First-principles data

Q: What does DFT-PBEsol give for molybdenum at the tantalum position in cubic Ta6GaSb (space group Pm-3, no. 200) (substitution level 1/24)?
A: The N(E) within ~0.4 eV of EF is 0.943 states/eV per atom.

Q: What does MS0 give for tetragonal V3Au2 (space group I4/mmm, no. 139)?
A: The N(E) within ~0.4 eV of EF is 0.747 states/eV per atom.

Q: What does vdW-DF-cx give for triclinic Sr3PdGa3 (space group P-1, no. 2)?
A: The N(E) within ~0.4 eV of EF is 0.715 states/eV per atom.

Q: What does vdW-DF-C09 give for orthorhombic HfZr2Ni4Ge2Si2 (space group Immm, no. 71)?
A: The N(E) within ~0.4 eV of EF is 0.406 states/eV per atom.

Task: estimate the AM05 result for nickel at the manganese position in tetragonal MnAu4Ag (space group P4/mmm, no. 123) (substitution level 1/4) (remark: not the ground state).
Answer: N(E) within ~0.4 eV of EF 0.392 states/eV per atom, spin polarisation near the Fermi level -25.35 %, net magnetic moment of the simulation cell (spin only) 13.03 μB and maximum site-projected spin moment 4.003 μB

Task: estimate the DFT-PBEsol result for aluminum at the chromium position in rock-salt CrN (space group Fm-3m, no. 225) (dopant: Al, 12.5%) (remark: not the ground state; doubtful).
Answer: N(E) within ~0.4 eV of EF 0.719 states/eV per atom, spin polarisation near the Fermi level 66.88 %, net magnetic moment of the simulation cell (spin only) 12.32 μB and maximum site-projected spin moment 2.101 μB

Q: What does HSE03 give for Ti substituting for Hf in HfNbZn2 (space group P4/mmm) (1 in 8)?
A: The N(E) within ~0.4 eV of EF is 0.477 states/eV per atom.

Task: estimate the hybrid DFT (HSE06) result for ZrIr2In (space group P4/mmm).
Answer: N(E) within ~0.4 eV of EF 0.261 states/eV per atom

Task: estimate the DFT (LDA) result for a neutral manganese-on-titanium antisite defect in orthorhombic InMnTiS3 (space group Cmcm, no. 63) (36-atom simulation cell) (remark: not the ground state).
Answer: N(E) within ~0.4 eV of EF 0.477 states/eV per atom, spin polarisation near the Fermi level -34.43 %, net magnetic moment of the simulation cell (spin only) 28.62 μB and maximum site-projected spin moment 4.436 μB

Task: estimate the rVV10 result for a neutral hafnium vacancy defect (next to 3 S, 1 Se and 2 Te) in monoclinic Hf4S5Se2Te (space group Cm, no. 8) (24-atom simulation cell) (remark: doubtful: the average over energy may be far from the value at the Fermi level itself, and can even change the other way).
Answer: N(E) within ~0.4 eV of EF 0.078 states/eV per atom

Q: What does DFT (r2SCAN) give for orthorhombic TiTaCoRuAl4 (space group Pmm2, no. 25)?
A: The N(E) within ~0.4 eV of EF is 0.609 states/eV per atom and the mixing energy relative to TiTaCo2Al4 and TiTaRu2Al4 in the P4mm structure is 4.554 meV/atom.

Q: What does SG4 give for Sc3As2 (space group Pnma)?
A: The N(E) within ~0.4 eV of EF is 0.826 states/eV per atom.

Q: What does DFT (r2SCAN) give for a neutral Ga vacancy in Hf6CuGa2 (space group P-62m) (27-atom cell)?
A: The N(E) within ~0.4 eV of EF is 0.871 states/eV per atom.

Task: estimate the DFT (r2SCAN) result for NiSe (space group P63/m).
Answer: N(E) within ~0.4 eV of EF 0.669 states/eV per atom

Q: What does DFT (r2SCAN) give for a neutral antimony vacancy defect in tetragonal CrPt6Sb (space group P4/mmm, no. 123) (32-atom simulation cell)?
A: The N(E) within ~0.4 eV of EF is 0.984 states/eV per atom, the spin polarisation near the Fermi level is 38.71 % and the maximum site-projected spin moment is 3.327 μB.

Task: estimate the GFN1-xTB (tight binding) result for rhombohedral Ti8PbO9 (space group R3m, no. 160) (middle pair).
Answer: N(E) within ~0.4 eV of EF 1.741 states/eV per atom

Task: estimate the r2SCAN+SOC result for indium at the niobium position in tetragonal NbRh (space group P4/mmm, no. 123) (dopant: In, 25%).
Answer: N(E) within ~0.4 eV of EF 0.744 states/eV per atom

Q: What does DFT-PBEsol give for a neutral Al vacancy (12-fold site) in CaPd4Al6 (space group P-6m2) (33-atom cell)?
A: The N(E) within ~0.4 eV of EF is 0.389 states/eV per atom.

Q: What does vdW-DF2 give for tetragonal Sc2RuZn4 (space group P4/nmm, no. 129)?
A: The N(E) within ~0.4 eV of EF is 0.425 states/eV per atom.

Q: What does r2SCAN+SOC give for hexagonal Y5Ir3 (space group P63/mcm, no. 193)?
A: The N(E) within ~0.4 eV of EF is 0.661 states/eV per atom.

Task: estimate the hybrid DFT (HSE06) result for CePdAl3 (space group I4mm) (remark: doubtful: the average over energy may be far from the value at the Fermi level itself, and can even change the other way).
Answer: N(E) within ~0.4 eV of EF 0.794 states/eV per atom

Q: What does hybrid DFT (HSE06) give for zirconium at the titanium position (site 1 of 2) in orthorhombic Ti3Rh (space group Cmcm, no. 63) (substitution level 1/24)?
A: The N(E) within ~0.4 eV of EF is 0.561 states/eV per atom.

Task: estimate the hybrid DFT (HSE06) result for orthorhombic Ag14GaGe (space group Amm2, no. 38).
Answer: N(E) within ~0.4 eV of EF 0.246 states/eV per atom

Task: estimate the OFR2 result for gallium at the aluminum position (site 2 of 3) in rhombohedral Pt2NiAl3 (space group R3m, no. 160) (dopant: Ga, 8.33%).
Answer: N(E) within ~0.4 eV of EF 0.506 states/eV per atom

Task: estimate the r2SCAN+SOC result for a neutral tantalum-on-iridium antisite defect in orthorhombic TaIrSi (space group Pnma, no. 62) (24-atom simulation cell).
Answer: N(E) within ~0.4 eV of EF 0.378 states/eV per atom

Q: What does DFT-PBEsol give for As substituting for Se (site 4 of 6) in a sheet of PdZrWSe6 (1 in 18)?
A: The N(E) within ~0.4 eV of EF is 0.286 states/eV per atom.

Task: estimate the DFT (r2SCAN) result for a neutral tin-on-calcium antisite defect in tetragonal Ca2Zn3Ga4Sn (space group P-4m2, no. 115) (30-atom simulation cell).
Answer: N(E) within ~0.4 eV of EF 0.236 states/eV per atom

Task: estimate the hybrid DFT (HSE06) result for a neutral niobium-on-zirconium antisite defect in cubic ZrNbMoIr (space group F-43m, no. 216) (32-atom simulation cell).
Answer: N(E) within ~0.4 eV of EF 0.372 states/eV per atom

Q: What does DFT (r2SCAN) give for aluminum at the germanium position in rhombohedral CoNi3GeSi3 (space group R3, no. 146) (substitution level 1/4)?
A: The N(E) within ~0.4 eV of EF is 0.309 states/eV per atom.

Q: What does optPBE-vdW give for cubic Pd3In (space group Pm-3m, no. 221)?
A: The N(E) within ~0.4 eV of EF is 0.784 states/eV per atom.

Q: What does DFT (LDA) give for monoclinic Ag6Sn5 (space group C2/m, no. 12)?
A: The N(E) within ~0.4 eV of EF is 0.357 states/eV per atom.

Q: What does DFT (LDA) give for β-Cr2N (space group P-31m)?
A: The N(E) within ~0.4 eV of EF is 1.072 states/eV per atom.